C7H4Br2O (space group P21); HISS; calculated minimum vertical band gap: 4.072 eV